DFT results

formula & space group & case & theory & remark & result \\
\hline
indium gallium zinc oxide & R3m, No. 160 & B replacing Ga (BGa), charge-neutral defect, ordered configuration, averaged over crystal directions & HSE06 (partly with r²SCAN force constants) + T-matrix and Boltzmann transport & the same calculation in r2SCAN missed its lab check; the real, disordered material conducts heat much less well & threshold defect concentration (lowering the lattice thermal conductivity at 300 K by 10%) 4.9e+19 cm⁻³; threshold defect concentration (lowering the lattice thermal conductivity at 300 K by 50%) 9.4e+20 cm⁻³ \\
4H-SiC & P63mc & Li on C's site, 4H polytype, quasi-cubic (k) C site, charge +3, Li relaxed off the site, like an interstitial beside a vacancy, no free-carrier scattering, averaged over directions & PBEsol (partly with r²SCAN force constants) + T-matrix and Boltzmann transport & the same calculation in r2SCAN missed its lab check on dopants that give free carriers; the defect's scattering is probably a little low; from a small supercell, whose images affect the defect strongly & threshold defect concentration (lowering the lattice thermal conductivity at 300 K by 10%) 2.1e+18 cm⁻³; threshold defect concentration (lowering the lattice thermal conductivity at 300 K by 50%) 4.1e+19 cm⁻³ \\
zinc-blende indium phosphide & F$\bar{4}$3m, No. 216 & Ta replacing In (TaIn), q = +2, no scattering by free electrons or holes & HSE06 (partly with r²SCAN force constants) + T-matrix and Boltzmann transport & the same calculation in r2SCAN missed its lab check on dopants that give free carriers; the defect's scattering is probably a little low; from a small supercell, whose images affect the defect strongly & threshold defect concentration (lowering the lattice thermal conductivity at 300 K by 10%) 2.9e+18 cm⁻³; threshold defect concentration (lowering the lattice thermal conductivity at 300 K by 50%) 3.8e+19 cm⁻³ \\
zinc-blende gallium arsenide & F$\bar{4}$3m, No. 216 & Se replacing As (SeAs), q = +1, no scattering by free electrons or holes & HSE06 (partly with r²SCAN force constants) + T-matrix and Boltzmann transport & the same calculation in r2SCAN missed its lab check on dopants that give free carriers; the defect's scattering is probably a little low & threshold defect concentration (lowering the lattice thermal conductivity at 300 K by 10%) 9.1e+19 cm⁻³ \\
w-aluminum nitride & - & Cd replacing Al (CdAl), charge state -1, free-carrier scattering neglected, directionally averaged & HSE06 (partly with r²SCAN force constants) + T-matrix and Boltzmann transport & the same calculation in r2SCAN missed its lab check on dopants that give free carriers; the defect's scattering is probably a little low; from a small supercell, whose images affect the defect strongly & threshold defect concentration (lowering the lattice thermal conductivity at 300 K by 10%) 2.3e+18 cm⁻³; threshold defect concentration (lowering the lattice thermal conductivity at 300 K by 50%) 5.3e+19 cm⁻³ \\
diamond (carbon) & - & interstitial B (B$_\text{i}$), q = -1, no scattering by free electrons or holes & PBEsol (partly with r²SCAN force constants) + T-matrix and Boltzmann transport & the same calculation in r2SCAN missed its lab check on dopants that give free carriers; from a small supercell, whose images affect the defect strongly & threshold defect concentration (lowering the lattice thermal conductivity at 300 K by 10%) 2.4e+18 cm⁻³; threshold defect concentration (lowering the lattice thermal conductivity at 300 K by 50%) 3.6e+19 cm⁻³ \\
cubic boron nitride & - & interstitial Fe (Fe$_\text{i}$), q = +2, no scattering by free electrons or holes & r²SCAN + T-matrix and Boltzmann transport & this method missed its lab check on dopants that give free carriers; the defect's scattering is probably a little low; rough, as a distortion around the defect is nearly unstable & threshold defect concentration (lowering the lattice thermal conductivity at 300 K by 10%) 1.7e+18 cm⁻³; threshold defect concentration (lowering the lattice thermal conductivity at 300 K by 50%) 2.4e+19 cm⁻³ \\
diamond cubic Si & Fd-3m & O on Si's site, neutral, O relaxed off the site, like an interstitial beside a vacancy & HSE06 (partly with r²SCAN force constants) + T-matrix and Boltzmann transport & the same calculation in r2SCAN missed its lab check; from a small supercell, whose images affect the defect strongly & threshold defect concentration (lowering the lattice thermal conductivity at 300 K by 10%) 1.7e+18 cm⁻³; threshold defect concentration (lowering the lattice thermal conductivity at 300 K by 50%) 3.1e+19 cm⁻³ \\